With HSE06 hybrid DFT, we obtain for Pb replacing Sn (Pb$_{\mathrm{Sn}}$) (site 3 of 3) in PdSn$_{4}$ in C2/m (1 in 24) a D(E) averaged from about 0.4 eV below to about 0.4 eV above E$_{F}$ of 0.397 states/eV per atom. With r2SCAN+SOC, we obtain for Sr replacing Ca (Sr$_{\mathrm{Ca}}$) in BaCaAg$_{2}$Zn$_{2}$ in C2/m (1 in 4) (remark: doubtful: it includes the strain energy of another functional's geometry) a substitutional energy of 0.25 eV. Calculations on P replacing Ti (P$_{\mathrm{Ti}}$) in ilmenite-type NiTiO$_{3}$ (1 in 8) with r2SCAN meta-GGA (remark: not the ground state) yield a unit-cell edge length a of 4.990 angstrom, a c of 13.71 angstrom, an average bond length at the dopant site (6 nearest neighbors) of 1.750 angstrom and a change in average atomic volume of -1.475 %. With PET-OMAD-S (machine-learned potential), we obtain for La$_{4}$Zn$_{4}$Si$_{3}$Ge in Imm2 a formation energy per atom of -0.64 eV atom⁻¹. With DFT (PBEsol), we obtain for a neutral Ag vacancy defect (Vac$_{\mathrm{Ag}}$) in Pd$_{6}$AgSb in P4/mmm (32-atom cell, from the pure elements) an energy of formation of 1.63 eV. With HSE06 hybrid DFT, we obtain for InGaB$_{3}$Sb$_{5}$ in Cm a theoretical band gap of 0.00 eV. With DFT (PBEsol), we obtain for the (100) surface of Ag2Te2Se in C2/m (13.8 Å film) a WF of 5.02 eV. With r2SCAN meta-GGA, we obtain for a neutral Bi-on-Yb antisite defect (Bi$_{\mathrm{Yb}}$) in YbBi$_{2}$O$_{4}$Br in P4/mmm (32-atom cell, from the pure elements) (remark: doubtful: the result may have an error that comes from the set-up or the analysis) an energy of formation of 2.73 eV. Calculations on Zn replacing As (Zn$_{\mathrm{As}}$) (next to 6 Zr) in HfZr$_{3}$Sb$_{2}$As$_{2}$ in P3m1 (1 in 8) with HSE06 hybrid DFT yield a substitutional energy of 3.00 eV. Calculations on H substituting for O (site 2 of 3) in K6Fe2O5 in Cm (1 in 10) with r2SCAN+rVV10 yield a total magnetization of the cell of 1 μB and a maximum atom-resolved spin moment of 3.337 μB. Calculations on Cu replacing Co (Cu$_{\mathrm{Co}}$) in CoNb$_{3}$S$_{6}$ in P6$_{3}$22 (1 in 4) with r2SCAN meta-GGA yield a D(E) averaged from about 0.4 eV below to about 0.4 eV above E$_{F}$ of 0.423 states/eV per atom. With AM05, we obtain for YScSi in I4/mmm a D(E) averaged from about 0.2 eV below to about 0.2 eV above E$_{F}$ of 1.286 states/eV per atom.